Computed values

Q: What does PBE+D3(BJ) give for a 2D sheet of rhombohedral Br6 Ge1 Mg1 (R3) (number of layers: 2) (remark: doubtful)?
A: The hole mass (harmonic mean over directions) is 0.996 m_e.

Task: estimate the r2SCAN result for monoclinic Al1 N3 Sc2 (C2/m).
Answer: calculated band gap 0.82 eV